Simulation summary

Task: estimate the DFT-r2SCAN result for the C-La pair (C(Al)–La(Al)) in corundum (alumina) (charge +1, C1 symmetry, local vibrational mode: the highest of 3) (remark: its lab check passed, but had no case like this).
Answer: harmonic vibrational frequency shift on substituting ¹³C for the defect's ¹²C -42.0 cm-1 and Δω_harm (¹⁶O → ¹⁸O at an O site 1.28 Å from the defect C) -12.9 cm-1

Q: What does harmonic transition-state theory on optB88-vdW//rev-vdW-DF2 give for the reaction Ir(C2H4)2(acac)* → Ir(C2H4)(acac)* + C2H4* on Ir(111) precovered with 23.0 B per nm² (1.61 nm² cell, acac: acetylacetonate) (remark: the same calculation in rev-vdW-DF2 missed its lab check on clean surfaces' barriers; the layer has a lower arrangement that the search missed; the search may have missed a lower arrangement of the layer; DFT didn't follow the whole path; may be too fast, as any rise to the separated fragments isn't counted)?
A: The decadic logarithm of the forward rate coefficient in s⁻¹ at 200 °C is 2.3, the decadic logarithm of the forward rate coefficient in s⁻¹ at 300 °C is 3.9, the decadic logarithm of the forward rate coefficient in s⁻¹ at 400 °C is 5.1 and the log10 of the reactive uptake coefficient per gas-surface collision at T = 300 °C is 0.0.

Task: estimate the vdW-DF2 result for MoF₆ on the clean Ti-terminated TiN(111) surface (coverage 1.08 per nm², intact) (remark: at best metastable, as a reacted form is lower in r2SCAN+rVV10).
Answer: shortest bond from adsorbate F to surface Ti 1.96 angstrom

Q: What does r²SCAN molecular dynamics give for the recoil ejection of NH3 from the surface of NH₂/NH-terminated a-Si₃N₄, reconstructed, then dosed with HCl at 3.4 nm⁻² (kick along the outward normal to the group NH3 as a whole, which has 1 N-Si bond to the surface and whose N lies 2.00 Å below the highest atom, 1.16 nm² cell at 0 K, one trajectory after a recoil of 4.206 eV) (remark: may be off, as the trajectory didn't conserve energy well; a learned potential made the glass)?
A: The z(8.12 fs) − z(0) for NH₃ is 0.53 angstrom, the z(18.6 fs) − z(0) for NH₃ is 1.05 angstrom, the z(32.1 fs) − z(0) for NH₃ is 1.54 angstrom, the z(50.1 fs) − z(0) for NH₃ is 2.01 angstrom, the z(74.02 fs) − z(0) for NH₃ is 2.53 angstrom and the z(98.02 fs) − z(0) for NH₃ is 3.01 angstrom.

Task: estimate the rev-vdW-DF2 result for the N₂H₄* → 2 NH₂* step on Ru(0001) bearing an adlayer of 2.9 PF₃/nm² (1.02 nm² cell).
Answer: length of the breaking N-N bond at the TS 1.96 angstrom, magnitude of the imaginary frequency at the transition state in the rigid-slab approximation 345 cm-1, q_ads(TS), net Bader charge -0.07 e and change in forward activation energy on including zero-point energy -0.12 eV

Q: What does r²SCAN+rVV10 give for the reaction Ge-S + H2 → Ge-H + H-S of one molecule with one Ge-S bond in amorphous GeS2 (at one 2.22 Å bond picked as typical, with the attacked Ge bonded to 4 S, and the leaving S to 2 Ge at an angle of 106° to the bond, at the transition state) (remark: a learned potential made the glass)?
A: The net atomic charge on the attacked Ge (Bader) is 1.42 e, the Bader charge on the leaving S atom is -0.69 e, the Bader charge q of the attacking H from the incoming molecule is -0.25 e and the Bader charge on the transferred H atom is 0.20 e.

Task: estimate the r²SCAN molecular dynamics result for the recoil ejection of Al(NH3) from the surface of AlN(0001) with a 75:25 NH₂/NH₃ termination of the top Al atoms (kick along the outward normal to the group Al(NH3) as a whole, which has 3 Al-N bonds to the surface and whose Al lies 2.54 Å below the highest atom, 1.00 nm² cell at 0 K, one trajectory after a recoil of 23.66 eV, the departing fragment being the kicked atoms with any ligands that hung on them, less any that have broken away).
Answer: out-of-plane kinetic energy of the departing fragment at 5.31 fs 22.05 eV, out-of-plane kinetic energy of the departing fragment at 10.67 fs 18.77 eV, out-of-plane kinetic energy of the departing fragment at 15.98 fs 15.71 eV, out-of-plane kinetic energy of the departing fragment at 22.75 fs 12.74 eV, out-of-plane kinetic energy of the departing fragment at 30.12 fs 11.09 eV and out-of-plane kinetic energy of the departing fragment at 37.37 fs 10.10 eV

Q: What does r²SCAN+rVV10 give for anatase TiO₂(001) with 10.9 HBr per nm² adsorbed on the clean surface (1.28 nm² cell) (remark: a lower structure may exist; a rebuilt layer, which a real surface needn't reach; from a provisional projection; the starting surface has a lower form)?
A: The baseline mean ICOHP per surviving O–Ti back bond, prior to modification, surface O that goes on to bond 1 added H is -4.60 eV and the average O-Ti back-bond ICOHP after surface modification (unbroken bonds, surface O with 1 added H) is -3.72 eV.

Task: estimate the PBEsol on HSE06 geometries result for the C-C pair (C(N)–C(N)) in Si₂N₂O (disilicon dinitride oxide) in Cmc2₁, No. 36 (charge -1, spin 1/2, about C1 symmetry, nucleus: Si with 1 O at 1.64 Å, 2 N at 1.74 to 1.75 Å and 1 C at 1.76 Å, 4.47 Å from the atom with the most spin) (remark: the isotropic part lacks core polarization).
Answer: ²⁹Si Fermi contact term -15.1 MHz and ²⁹Si anisotropic hyperfine parameter b (with A∥ = a + 2b) -2.92 MHz

Task: estimate the DD-RSH-CAM result for a Cu atom occupying a Nb lattice site in trigonal lithium niobate (remark: less sure for a partly filled d or f shell; the carriers may be the host's own; a charge may not be stable; this method missed its lab check).
Answer: transition level ε(4+/3+) measured from the VBM 1.73 eV and transition level ε(4+/3+) measured down from the CBM 4.47 eV

Q: What does DD-PBE0 on HSE06 geometries give for Fe on Si's site in 3C-SiC in F-43m (3C polytype, charge 0, spin 2, about C3v symmetry, nucleus: Fe with 4 C at 1.97 to 1.99 Å, part of the defect and with the most spin) (remark: may be spin-contaminated)?
A: The Voronoi atomic spin population ρ is 3.424 electrons.

Task: estimate the RPBE//rev-vdW-DF2 result for the reaction Sc(Me-amd)3(g) + 13/2 Si2Cl6(g) → ScSi(s) + 12 SiCl2(g) + 3 C2H2(g) + 6 HCN(g) + 15 HCl(g) (Me-amd: N,N'-dimethylacetamidinate) (remark: this method missed its lab check, putting depositions too far uphill).
Answer: ZPE-uncorrected reaction energy (electronic energies only) 43.35 eV, thermodynamic driving force as ΔG of reaction at 200 °C, each gas at 1 bar 19.16 eV, thermodynamic driving force as ΔG of reaction at 300 °C, each gas at 1 bar 14.77 eV and thermodynamic driving force as ΔG of reaction at 400 °C, each gas at 1 bar 10.40 eV

Task: estimate the ωB97M(2) with measured sublimation enthalpies result for the reaction Ni(acac)2(g) + 3 N2H4(g) → Ni(s) + 6 HCN(g) + 4 CO(g) + 10 H2(g) (acac: acetylacetonate) (remark: the same calculation in ωB97M-V missed its lab check).
Answer: reaction enthalpy ΔH at T = 298 K 9.07 eV

Q: What does r²SCAN+rVV10 give for the band of the bend of SiH bonded to Ge and two Si (mixed with the bend of SiH bonded to three Si; 2 modes per cell) at the reacting site before the step H* + H* → H2(g) (at the two atoms of one dimer (Si-H and Si-H)) on otherwise clean Si0.75Ge0.25(001)-2×1 (2.4 nm² cell)?
A: The ω_harm (lowest mode of the band) is 590 cm-1 and the maximum harmonic wavenumber among the band's modes is 614 cm-1.

Q: What does harmonic transition-state theory on rev-vdW-DF2 give for the reaction AlCpCl* → AlCl* + (Cp)* on Al/Co-terminated CoAl(110) (remark: this method missed its lab check on barriers; an adsorbate's ring lies on the surface, and has nearly left its metal)?
A: The decadic logarithm of the forward rate coefficient in s⁻¹ at 200 °C is 8.7, the decadic logarithm of the forward rate coefficient in s⁻¹ at 300 °C is 9.6 and the decadic logarithm of the forward rate coefficient in s⁻¹ at 400 °C is 10.2.

Task: estimate the r²SCAN on HSE06 geometries result for the Ga-vacancy pair (Ga(Mg)–V(Mg)) in rock-salt magnesium oxide (charge +2, spin 3/2, about C2v symmetry, nucleus: O with 5 Mg at 2.13 to 2.23 Å, with the most spin, mean of 2 alike).
Answer: CQ(¹⁷O) -11.2 MHz and Voronoi atomic spin population ρ 0.629 electrons

Q: What does DD-r²SCAN give for a Cr atom occupying an Al lattice site in rhombohedral perovskite lanthanum aluminate (net spin 2 μB at charge +1 and 3 μB at charge 0) (remark: such values missed their lab check)?
A: The relaxation energy in charge state +1, from the equilibrium geometry of charge state 0 is 0.99 eV, the mean number of phonons emitted (Huang–Rhys factor) on relaxing in charge state +1 from the charge 0 geometry is 18, the accepting-mode phonon energy ħΩ for charge state +1, along the +1/0 configuration coordinate is 49 meV, the relaxation energy in charge state 0, from the equilibrium geometry of charge state +1 is 1.05 eV, the mean number of phonons emitted (Huang–Rhys factor) on relaxing in charge state 0 from the charge +1 geometry is 19 and the accepting-mode phonon energy ħΩ for charge state 0, along the +1/0 configuration coordinate is 49 meV.

Q: What does RPBE//r²SCAN+rVV10 give for the ligand transfer F* + SiCl(CH3)3 → Cl* + SiF(CH3)3, which hands Cl to a top Hf atom (originally bonded to 5 F and 3 O) on F-terminated m-HfO₂(1̄11) (18.3 F nm⁻²) (1.31 nm² cell) (remark: not checked against measurements; a surface atom is also pulled from its site; the starting site has a lower form; the surface is metastable, as it has a lower form)?
A: The reaction energy before product desorption, relative to the separated reactants is 0.52 eV.

Q: What does DFT-r2SCAN give for the 11 O atoms (those within 4 Å of the defect) at an O vacancy holding one H (charge +1; as H on metal; the missing O was bonded to 4 In and 1 Zn; nearest metals Zn at 2.1 Å, In at 2.3 Å, In at 2.3 Å, In at 2.5 Å and In at 2.7 Å) in amorphous In-Zn-O with In:Zn = 2:1 (remark: not checked against measurements; a learned potential made the glass; without the cell's charged background, about 0.2 eV higher per unit of positive charge)?
A: The initial-state ⟨EB(defect) − EB(no defect)⟩ for the O 1s level of the same atoms is 0.11 eV.

Task: estimate the DFT-r2SCAN result for an interstitial C atom in baddeleyite (zirconia) (net spin 1 μB at charge -1 and 0 μB at charge -2, in a metastable form at charge -1) (remark: one charge is never the lowest (negative U); such barriers missed their lab check, and real ones can be far lower).
Answer: classical electron capture barrier at charge -1 from the configuration coordinate diagram 0.11 eV and non-radiative electron-capture barrier by Marcus theory, starting from charge state -1 0.10 eV

Task: estimate the RPBE on r²SCAN+rVV10 geometries result for a shorted capacitor of wurtzite Ga0.67Sc0.33N (0001) between Ta-ended TaC(111) electrodes (8 cation planes thick, ordered alloy with zigzag chains of the rarer cation, rock-salt TaC strained to fit the film, abrupt single-domain model) (remark: the same calculation in HSE06 missed its lab check).
Answer: EC − EF at the interface that the polarisation points away from 1.10 eV, electron barrier height for polarization directed toward the interface 0.33 eV, hole barrier Φh at the interface with negative bound polarization charge 2.06 eV and hole Schottky barrier height with polarization pointing toward the interface 2.83 eV

Q: What does r²SCAN+rVV10 give for WCl5 adsorbed on W(110), with half a layer of O in threefold hollows (2×1) (coverage 0.88 per nm², intact) (remark: partly dissociated, with a bond stretched by over 18%; at best metastable, as a reacted form is lower in r2SCAN+rVV10)?
A: The surface preparation energy (distortion to the adsorption geometry) is 0.44 eV, the adsorbate strain energy (distortion/interaction analysis) is 2.44 eV, the interaction energy of the strained adsorbate and surface in the distortion/interaction analysis is -5.11 eV, the nonlocal vdW term of the adsorption energy is -0.82 eV, the ΔZPE of adsorption is 0.01 eV and the highest normal-mode wavenumber of the adsorbate in the harmonic approximation is 404 cm-1.

Q: What does optB86b-vdW on r²SCAN geometries give for dissolved Ir in TaSi2 in P6222 (rich limits set by the pure elements or spontaneous vacancies, ignoring other compounds) (remark: not checked against measurements)?
A: The Ta-rich equilibrium activation enthalpy of interstitial diffusion, with its most stable site as the zero of energy is 4.28 eV and the Si-rich equilibrium activation enthalpy of interstitial diffusion, with its most stable site as the zero of energy is 4.55 eV.

Q: What does HSE06-D3(BJ)//r²SCAN+rVV10 give for the etch reaction SnF4(s) + 2 N2H4(g) → SnF4(N2H4)2(g) of bulk crystalline SnF₄ in I4/mmm (remark: only r2SCAN+rVV10 has a lab check's verdict)?
A: The overall reaction energy, normalised to the number of atoms removed is -0.81 eV.